At the r²SCAN level, an O atom (bonded to 3 In at 2.03 to 2.10 Å) in amorphous InGaZnO4 of low density (5.53 g/cm³) (defect-free, quenched sample 4) (remark: such values missed their lab check; a learned potential made the glass) shows a quadrupole coupling C_Q of ¹⁷O of 3.67 MHz and a field-gradient asymmetry η of 0.61.